Au2Ag3 [C2/m, no. 12] by r2SCAN+SOC (remark: doubtful: it includes the strain energy of another functional's geometry) → ΔH_f -0.07 eV/atom
Ge5S2Se2Te [R3m, no. 160] by DFT (PBEsol) → ΔH_f -0.22 eV/atom
Hf2Ta3V2C7 [R3m] by DFT (PBEsol) → ΔH_f -0.71 eV/atom
Ir2PtNiAl4 [P4mm] by MACE-MPA-0 (machine-learned potential) → ΔH_f -0.87 eV/atom
Ta5Ti3C8 [R3m] by DFT (LDA) (remark: doubtful: it includes the strain energy of another functional's geometry) → ΔH_f -0.85 eV/atom
NiWP2 [P6_3/mmc, no. 194] by DFT (r2SCAN) → ΔH_f -0.51 eV/atom
Ta3Mn3Co3AlGa2 [Imm2, no. 44] by AM05 (remark: doubtful: it includes the strain energy of another functional's geometry) → ΔH_f -0.35 eV/atom
Nb2V3Ru [Cmmm] by DFT (r2SCAN) → ΔH_f -0.16 eV/atom